First-principles data

bare Cu(100) surface, surface Cu atom (bonded to 8 Cu, and to 2 Si of the adsorbate; 0.1 Å above the adsorbate-free surface's top heavy atom) beside reacted Si2H6 (split into 2 × SiH3 (on Cu)), coverage 0.99 per nm² by r2SCAN+rVV10 (remark: other products may be lower) → shortest bond length Cu-Cu 2.49 Å, longest bond length Cu-Cu 2.56 Å, bond length Cu-Si (to the adsorbate) 2.40 Å